Calculated properties

Compound; Symmetry; Case; Functional; Remark; Axial ¹⁸⁹Os hyperfine coupling b (A∥ = a + 2b) [MHz]
rutile GeO2; P42/mnm; Os on Ge's site, charge +1, spin 3/2, about D2h symmetry, nucleus: Os with 6 O at 1.93 to 1.94 Å, part of the defect and with the most spin; r²SCAN on HSE06 geometries; "transition-metal guests' couplings missed their lab check; the ground state is unsure; the orbital term is left out, and may be large; the isotropic part lacks core polarization; in a test radical the isotropic part was over 25% off the all-electron value"; 2.33